Calculated properties

gaseous Ir(hfac)(C2H4)2, name: bis(ethylene)(hexafluoroacetylacetonato)iridium by G0W0@ωB97X-D3(BJ)//ωB97X-D3(BJ) (remark: not checked against measurements) -> ionisation energy of occupied level 7, counted from the highest, degenerate levels grouped 11.4 eV, ionisation energy of occupied level 8, counted from the highest, degenerate levels grouped 12.1 eV, ionisation energy of occupied level 9, counted from the highest, degenerate levels grouped 12.6 eV, ionisation energy of occupied level 10, counted from the highest, degenerate levels grouped 12.7 eV, ionisation energy of occupied level 11, counted from the highest, degenerate levels grouped 13.4 eV, ionisation energy of occupied level 12, counted from the highest, degenerate levels grouped 14.4 eV